{"formula": "Ga₃AsBi₂ (010)", "sg": "Imm2", "case": "19.4 Å slab", "xc": "PET-MAD-S 1.6 (machine-learned potential)", "specific surface energy [J m⁻²]": 0.4}
{"formula": "monoclinic HfO2", "sg": "P21/c", "case": "(001) surface, 10.3 Å film", "xc": "PBEsol", "specific surface energy [J m⁻²]": 1.7}
{"formula": "B2 CoHf (110)", "sg": "Pm3̄m", "case": "11.1 Å slab", "xc": "PET-OMat-S (machine-learned potential)", "specific surface energy [J m⁻²]": 1.5}
{"formula": "Sn₃C₂Ge (112̄0)", "sg": "P3m1", "case": "5.7 Å slab", "xc": "PBEsol", "specific surface energy [J m⁻²]": 0.5}
{"formula": "TiVSi₄ (titanium vanadium silicide)", "sg": "P2₁/m", "case": "(010)-oriented surface, 7.1 Å slab", "xc": "PBE", "specific surface energy [J m⁻²]": 1.5}
{"formula": "ZrNbP", "sg": "Pnma", "case": "(001) surface, 12.4 Å film", "xc": "PBEsol", "specific surface energy [J m⁻²]": 2.3}
{"formula": "β-HgS (110)", "sg": "F4̄3m", "case": "16.6 Å slab", "xc": "MACE-MPA-0+D3(BJ) (machine-learned potential)", "specific surface energy [J m⁻²]": 0.3}
{"formula": "B32 InNa (001)", "case": "5.6 Å slab", "xc": "PBE", "specific surface energy [J m⁻²]": 0.4}